Calculated properties

Ag2CuSnSe4 [No. 82], (100)-oriented surface, 8.8 Å thick layer / MACE-MPA-0 (machine-learned potential) / surface energy γ 0.40 J/m2
HfTaMnAu9 [No. 139] / PET-OMat-S (machine-learned potential) / E_f -0.02 eV atom⁻¹
Sc4CS3 [No. 139], (100)-oriented surface, 5.0 Å thick layer / PBEsol / mean density of states in a window of roughly ±0.2 eV centred on E_F 0.425 states/eV per atom
BaAuIn2Ge [No. 107], (100)-oriented surface, 7.0 Å thick layer / LDA / theoretical VBM–CBM gap 0.00 eV
cubic V4GaSe8 / LDA / mean density of states in a window of roughly ±0.4 eV centred on E_F 0.681 states/eV per atom / spin polarisation in the vicinity of the Fermi level 1.60 % / maximum local spin moment 0.135 μ_B
Hf2Zr2VSe10 [C2/m], sheet, 2 layers / r²SCAN+D3(BJ) / ⟨d_NN⟩ 2.613 Å / thickness between the outermost atoms 9.420 Å / average layer-to-layer distance 6.150 Å
PtCuAl [No. 164] / OFR2 / mean density of states in a window of roughly ±0.4 eV centred on E_F 0.337 states/eV per atom
Hg3Zn2Se5 [Cm], Ag substituting for Hg (site 2 of 3), 1 in 9 / r2SCAN (remark: doubtful: the moment doesn't fit the electron count, so bands are partly filled on this k-mesh) / total spin moment m_s of the cell 0.555 μ_B / maximum local spin moment 0.073 μ_B
ordered Sr2.5Ca0.5Zn2 [No. 123], (101)-oriented surface, 11.3 Å thick layer / PBEsol / surface energy γ 0.69 J/m2
D019 WIr3 [P63/mmc] / r²SCAN+rVV10 / mean density of states in a window of roughly ±0.4 eV centred on E_F 0.526 states/eV per atom
BeCdSe2 [Pna21], (100) surface, 10.1 Å film / r2SCAN / electron affinity 3.66 eV
Ta5Mo4 [No. 139] / PBEsol+DMFT / maximum dynamically screened moment of a d shell in the paramagnetic state 0.023 μ_B / max. instantaneous d moment 1.722 μ_B / effective mass enhancement 1.038